PBEsol+DMFT gives FeO2 [P42nm] (+1.6% uniaxial strain along [100]) a long-time d-shell moment in the paramagnet (maximum over sites) of 1.988 Bohr magnetons, a largest equal-time local magnetic moment of any d shell of 2.421 Bohr magnetons and a quasi-particle mass in units of the bare band mass of 4.667.
DFT (PBEsol) gives trigonal HfZr$_{2}$GeC$_{4}$ [P3m1] (remark: without LO-TO splitting) a maximum zone-center phonon frequency (no LO-TO splitting) of 678 cm-1.
DFT (PBEsol) predicts that cubic VRuIrGa [F$\bar{4}$3m] (at 3 GPa) has an average volume per atom of 13 Å^3/atom.
PET-OMat-S (machine-learned potential) gives tetragonal CdSn$_{3}$S$_{4}$ [P4/mmm] (on the lattice of CdSn3Se4) a softest optical mode frequency at q = 0 (negative if unstable) of -128.7 cm-1.
r2SCAN meta-GGA gives tetragonal ZrSc$_{3}$Au$_{4}$ [I4mm] an average volume per atom of 20 Å^3/atom.
rVV10 predicts that trigonal In$_{2}$H$_{2}$IBr$_{3}$ [P3m1] has a mean density of states in a window of roughly ±0.2 eV centred on E$_{F}$ of 0.337 states/eV per atom.
r2SCAN meta-GGA gives orthorhombic Ag$_{2}$CdGeS$_{2}$Se$_{2}$ [Fmm2] an average volume per atom of 25 Å^3/atom.
DFT (PBEsol) predicts that trigonal ScAl$_{2}$N$_{3}$ [P3m1] has an average volume per atom of 12 Å^3/atom.
DFT (PBEsol) predicts that rhombohedral TaNbMo$_{3}$ [R3m] has an average volume per atom of 16 Å^3/atom.
MACE-MPA-0 (machine-learned potential) gives monoclinic In$_{3}$AlNP$_{3}$ [Cm] (remark: without LO-TO splitting) a maximum zone-center phonon frequency (no LO-TO splitting) of 487 cm-1.
HSE06 hybrid DFT predicts that orthorhombic BaZnF$_{4}$ [Cmcm] has a calculated smallest valence-to-conduction band gap at the same k-point of 6.918 eV.
DFT (PBEsol) gives orthorhombic CaLaNi$_{2}$Si$_{4}$ [Amm2] (+3% biaxial strain in the (100) plane, other dimensions held) a calculated bandgap of 0.0 eV.